1. MgZn2S3 (magnesium zinc sulfide) (P3m1, #156), +2% equibiaxial strain in (0001): DFT-LDA lowest optical phonon frequency at Γ (imaginary shown as negative) 62.53 cm⁻¹
2. face-centered cubic platinum: vdW-DF2 incompressibility 151 GPa; vs lab value: bulk modulus 278 GPa (compressibility)
3. CrMnSTe (P3m1): SevenNet-l3i5 (machine-learned potential) E_f -0.28 eV atom⁻¹
4. ordered Sn0.5Ge0.5Te2 (Cmc21, #36), +1.5% equibiaxial strain in (010): DFT-LDA computed bandgap 0.00 eV
5. cubic RbPbBr3 (Pm-3m): r2SCAN meta-GGA C44 4.02 GPa, Poisson's ratio (Voigt–Reuss–Hill average) 0.322
6. ZnCl2 (zinc chloride) (R-3m, #166), using the NiCl2 cell parameters: DFT-LDA (remark: without LO-TO splitting) top zone-centre optical mode 292 cm⁻¹
7. PtSnS2Te2 (P2/m, #10): DFT (PBEsol) (remark: doubtful) lattice parameter a 5.614 Å
8. C54 titanium disilicide, +1% equibiaxial strain in (001): DFT-LDA maximum first-shell bond length around titanium 2.755 Å, strain perpendicular to the (001) plane -0.325 %
9. ordered Mg0.25Zn0.75O (P3m1, #156), +2.4% equibiaxial strain in (0001): rigid-ion Morse (force field) average volume per atom 11.8 A^3/atom
10. CdLi2SiO4 (C2/m, #12), +2.4% equibiaxial strain in (001): PET-OMAD-S (machine-learned potential) strain energy 7.185 meV per atom, average in-plane stress (tensile positive) 4.726 GPa
11. SbI3 (antimony triiodide) (P63, #173), ε = -3.6% along [11-20], all other strain components zero: DFT-LDA (remark: doubtful) computed Eg^dir 1.171 eV; vs lab value: unstrained SbI3 (R-3): band gap 2.2 eV
12. TaSi2C3 (P3m1, #156), uniaxial [0001] strain of -1.5%: PET-OMAD-S (machine-learned potential) strain energy 2.981 meV per atom, uniaxial stress σ (positive in tension) -5.510 GPa